DFT results

Within GGA-PBEsol, a substitutional Sb impurity at the Se site in a sheet of Ga4TeSeS2 (1 out of 4) (remark: doubtful) is found to have an IP of 5.34 eV.
Within HSE12, the (001) surface of SrCoGe2O6 (C2/c) (10.5 Å film) is found to have a computed band-gap energy of 4.40 eV.
A sheet of PdSe6I2 (P-1) (2 layers) was studied in rVV10, where its EA equals 4.86 eV.
Within optB88-vdW, neutral As on the Sb site in Al4P2AsSb (Amm2) (relative to the pure elements, supercell of 48 atoms) (remark: doubtful: it includes the strain energy of another functional's geometry) is found to have an energy of formation of -1.16 eV.
Mg2CaP2O8 (P-3) was studied in GGA-PBEsol, where its V/N equals 13.4 Å³ per atom.
Within GGA-PBEsol, a (11-20)-oriented Cu3AgNi surface (R3m) (d_slab = 7.8 Å) is found to have a magnetic moment of 0.07 μB/atom.
Experiment gives undoped GaN (2H, P63mc) a band gap of 3.39 eV (300 K). Within DD-r2SCANH, a substitutional Sb impurity at the Ga site in rock-salt GaN (Fm-3m) (1 out of 27) is found to have a computed widest gap in the density of states around EF of 1.263 eV and a computed gap between the highest occupied and lowest unoccupied levels of 0.664 eV.
Os4Sb4Te3S (P1) was studied in MS-PBEl, where its orientationally averaged effective hole mass (harmonic average) equals 0.647 m_e.